r²SCAN gives Cu₄Zn₂Ge₂Se₅S₃ (space group P1, triclinic) a hole mass (harmonic mean over directions) of 0.306 m_e and a highest zone-centre vibration of the computed cell of 353.1 cm⁻¹. SOGGA gives RbLiPtF₆ (space group P312, trigonal) (remark: doubtful) a hole mass (harmonic mean over directions) of 6.506 m_e. GGA-PBEsol predicts that Ca₂PtO₄ (space group Cmmm, orthorhombic) has a hole mass (harmonic mean over directions) of 1.655 m_e, a shear modulus (Hill average) of 51.68 GPa, a Young's modulus (Hill average) of 133.1 GPa, a Poisson's ratio (Hill average) of 0.288 and a longitudinal speed of sound in a polycrystal of 5.538 km/s. r²SCAN predicts that Ga₅Sb₃Te₃ (space group Pmm2, orthorhombic) has a hole mass (harmonic mean over directions) of 0.349 m_e. AM05 gives Mg3Zn2S4Te (space group P1) a hole mass (harmonic mean over directions) of 0.584 m_e and an energy of mixing from Zn5S4Te and Mg5S4Te in the I-4 structure of 18.61 meV/atom. GGA-PBEsol gives CsKO (space group R3m, rhombohedral) (remark: doubtful) a hole mass (harmonic mean over directions) of 4.022 m_e. TASK gives P4Se4Br3Cl (space group Cm) a hole mass (harmonic mean over directions) of 1.302 m_e. r2SCAN+D3(BJ) gives Ba₂CaV₂O₈ (space group R3̄m, rhombohedral) (remark: doubtful) a hole mass (harmonic mean over directions) of 3.116 m_e. GGA-PBEsol gives Zn₂SnSe₄ (space group P4̄2m, tetragonal) a hole mass (harmonic mean over directions) of 0.194 m_e, a shear modulus (Hill average) of 23.33 GPa, a Young's modulus (Hill average) of 59.12 GPa, an elastic constant C11 of 59.96 GPa, an elastic constant C12 of 28.12 GPa and an elastic constant C13 of 35.58 GPa. r²SCAN predicts that Na₄Ca₄As₃P (space group P4̄3m, cubic) (remark: doubtful) has a hole mass (harmonic mean over directions) of 2.870 m_e. HSE predicts that Ca₂VO₃ (space group C2/m, monoclinic) (remark: doubtful) has a hole mass (harmonic mean over directions) of 3.259 m_e. r2SCAN+rVV10 predicts that FrAgS (space group Cmcm, orthorhombic) has a hole mass (harmonic mean over directions) of 0.514 m_e. optPBE-vdW predicts that Li₂AgSbS₄ (space group I4̄2m, tetragonal) has a hole mass (harmonic mean over directions) of 2.051 m_e. r²SCAN gives Mg₂LaTaO₆ (space group P2₁/c, monoclinic) (remark: doubtful) a hole mass (harmonic mean over directions) of 1.058 m_e. GGA-PBEsol gives MgZn4O5 (space group R-3m) (remark: doubtful) a hole mass (harmonic mean over directions) of 1.072 m_e. GGA-PBEsol predicts that TlPO₄ (space group I4̄, tetragonal) (remark: doubtful) has a hole mass (harmonic mean over directions) of 2.941 m_e. r2SCAN+D4 gives MgK₂ZnH₅F (space group I4mm, tetragonal) a hole mass (harmonic mean over directions) of 0.530 m_e and a highest zone-centre vibration of the computed cell of 1426 cm⁻¹. r²SCAN gives Pb₄Se₂STe (space group Cmmm, orthorhombic) (remark: doubtful) a hole mass (harmonic mean over directions) of 0.134 m_e. BEEF-vdW gives Al₅N₂P₃ (space group Imm2, orthorhombic) (remark: doubtful: the gap is so narrow that the bands may be inverted) a hole mass (harmonic mean over directions) of 0.467 m_e. TASK gives CdIn₂GeN₄ (space group I4̄2m, tetragonal) a hole mass (harmonic mean over directions) of 0.255 m_e. PBEsol+U predicts that Mg₃Zn₂O₅ (space group R3̄m, rhombohedral) has a hole mass (harmonic mean over directions) of 1.216 m_e. GGA-PBEsol predicts that ScIn₂AlO₆ (space group C2/m, monoclinic) has a hole mass (harmonic mean over directions) of 1.214 m_e, a shear modulus (Hill average) of 89.08 GPa, a Young's modulus (Hill average) of 229.3 GPa, a Poisson's ratio (Hill average) of 0.287 and a longitudinal speed of sound in a polycrystal of 7.061 km/s. HISS gives LaBr₂I (space group Cmcm, orthorhombic) (remark: doubtful: it relaxed to a cell whose proportions differ from the given one's by over 8%) a hole mass (harmonic mean over directions) of 0.937 m_e, a shear modulus (Hill average) of 6.71 GPa, a Young's modulus (Hill average) of 16.55 GPa, a Poisson's ratio (Hill average) of 0.234, a longitudinal speed of sound in a polycrystal of 1.991 km/s and a transverse speed of sound in a polycrystal of 1.173 km/s. GGA-PBEsol gives Tl₂SeI₄ (space group I4/mmm, tetragonal) a hole mass (harmonic mean over directions) of 0.587 m_e. r²SCAN predicts that KCuF₂ (space group R3̄m, rhombohedral) (remark: doubtful) has a hole mass (harmonic mean over directions) of 5.154 m_e. r2SCAN+D3(BJ) predicts that TeAsCl (space group P3m1, trigonal) has a hole mass (harmonic mean over directions) of 0.853 m_e. r²SCAN predicts that InGa₂Al₃P₆ (space group P3m1, trigonal) has a hole mass (harmonic mean over directions) of 0.394 m_e. GGA-PBEsol gives MgCdZn3S5 (space group R3m) a hole mass (harmonic mean over directions) of 0.528 m_e, a shear modulus (Hill average) of 25.33 GPa, a Young's modulus (Hill average) of 67.71 GPa, an elastic constant C11 of 103.8 GPa and an elastic constant C12 of 53.24 GPa. optB88-vdW gives LiAg₂NbSe₂S₂ (space group P2, monoclinic) a hole mass (harmonic mean over directions) of 0.845 m_e and an energy of mixing from LiAg2NbSe4 and LiAg2NbS4 in the P-42m structure of -3.265 meV/atom. GGA-PBEsol gives CaZn₂As₂ (space group P3̄m1, trigonal) a hole mass (harmonic mean over directions) of 0.144 m_e. GGA-PBEsol predicts that Sr3W2O9 (space group R-3m) (remark: doubtful) has a hole mass (harmonic mean over directions) of 1.410 m_e. TASK gives Al₄B₂N₄AsP (space group Cm, monoclinic) a hole mass (harmonic mean over directions) of 0.371 m_e.